Simulation summary

ZrO2:Bi (Pca2₁, 12.5% cation-site substitution, 3.12% of O sites vacant for charge balance), stress-free, one quasi-random Zr28Bi4O62 cell, lowest unconstrained path found for polarization reversal in 32 formula units by HSE06 on r²SCAN+rVV10 geometries (remark: not checked against measurements) -> switching barrier 77.0 meV per formula unit